At the DFT (r2SCAN) level, the Al_Mg defect (11-fold site) in Mg4Ag2Cu (R-3m) (1 in 16) shows a density of states within about 0.4 eV of the Fermi level of 0.302 states/eV per atom.